| Crystal | Space group | Case | Theory | Remark | Electron affinity [eV] |
|---|---|---|---|---|---|
| SrScCuSeTe2 | Cmcm | (110) surface, 11.9 Å film | rev-vdW-DF2 | - | 4.02 |
| monoclinic MoReS4 | No. 6 | isolated sheet, number of layers: 2 | r²SCAN+D3(BJ)-ATM | - | 4.51 |
| trigonal SrNi2F6 | No. 162 | (11-20)-oriented surface, film thickness 10.4 Å | HSE06 | - | 2.81 |
| trigonal Rb2LiRhBr6 | No. 164 | (11-20)-oriented surface, film thickness 7.3 Å | r2SCAN | - | 4.11 |
| monoclinic RbNa4I5 | No. 12 | (010)-oriented surface, film thickness 9.3 Å | LDA | - | 2.29 |
| monoclinic Hg4TeSO8 | No. 3 | isolated sheet, layer count 1 | r²SCAN+D3(BJ) | - | 4.54 |
| orthorhombic Sr2HfS4 | No. 55 | (100)-oriented surface, film thickness 7.3 Å | HSE12s+SOC | - | 3.25 |
| InAl2P3 | Cc | (010) surface, 11.9 Å film | HSE06 | - | 3.97 |
| cubic Cs2KRhCl6 | No. 225 | (110)-oriented surface, film thickness 7.4 Å | HSE06 | - | 3.08 |
| HfZr2S3Se3 | - | sheet | HSE06 | doubtful | 4.95 |
| K2NiF4-type Ca2SiO4 | I4/mmm | (100) surface, 8.9 Å film | PBEsol | - | 1.52 |
| Rb2O | - | (10-10)-cut slab, t ≈ 14 Å, outermost Rb atoms replaced with Cs | LDA | - | 1.86 |
| trigonal In2AlPAs2 | No. 164 | (10-10)-oriented surface, film thickness 6.7 Å | mTASK | - | 3.99 |
| trigonal HfMo2O8 | No. 164 | isolated sheet, layer count 1 | rev-vdW-DF2 | - | 5.62 |
| tetragonal CaZrV2O8 | No. 119 | (100)-oriented surface, film thickness 3.5 Å | LDA+U | - | 4.22 |
| orthorhombic ScTaCo2Bi2 | No. 31 | (010)-oriented surface, film thickness 8.6 Å | HSE03+SOC | - | 3.89 |
| monoclinic Ba2Zr3O8 | No. 12 | (110)-oriented surface, film thickness 11.5 Å | PBEsol | - | 1.43 |
| monoclinic SrCuInSe3 | No. 11 | (010)-oriented surface, film thickness 8.1 Å | PBEsol | - | 3.78 |
| Mg5STe4 | I-4m2 | (100) surface, 6.7 Å film | HSEsol | doubtful: the cells may differ in a second way, such as a distortion that only some of them made, so their differences needn't come from the stated change | 3.16 |
| Cd2Zn3S2Se3 | R3m | (11-20) surface, 8.0 Å film | LDA | - | 4.42 |
| orthorhombic CuGeO3 | - | isolated sheet, number of layers: 2 | HSE12 | not the ground state | 4.57 |
| SrScCuSSe2 | Cmcm | (110) surface, 7.5 Å film | HSE06 | - | 2.97 |
| tetragonal Zn2SnGeAs4 | No. 82 | (100)-oriented surface, film thickness 5.7 Å | r²SCAN+D3(BJ) | - | 4.89 |
| W3Te4 | R-3 | (0001) surface, 7.8 Å film | HSE06 | - | 4.48 |